Formula & Space group & Method & Shear modulus [GPa] & Young's modulus [GPa] \\
\hline
realgar (As4S4) & P21/c & r2SCAN+rVV10 & 7 & 18 \\
Ag$_{2}$HgGeSeS$_{3}$ & Pc, #7 & r²SCAN & 14 & 39 \\